| formula | space group | system | method | remark | quadrupolar coupling constant of ⁹¹Zr [MHz] |
|---|---|---|---|---|---|
| monoclinic ZrO2 | P21/c | Hf on Zr's site next to Y on Zr's site, charge +1, spin 1, about C1 symmetry, nucleus: Zr with 7 O at 2.09 to 2.18 Å, 2.18 Å from the atom with the most spin | PBEsol on HSE06 geometries | the sign means little, as η is near 1 | 20.4 |